Calculated properties

| Formula | Space group | Functional | Orbital-resolved DOS at EF for La 5d (eV⁻¹ per La atom) | Orbital-resolved DOS at EF for La 4f (eV⁻¹ per La atom) | Orbital-resolved DOS at EF for Ag 4d (eV⁻¹ per Ag atom) | Orbital-resolved DOS at EF for Zn 3d (eV⁻¹ per Zn atom) |
|---|---|---|---|---|---|---|
| La2Ag3Zn | Pmm2 | DFT (r2SCAN) | 1.19 | 0.14 | 0.038 | 0.008 |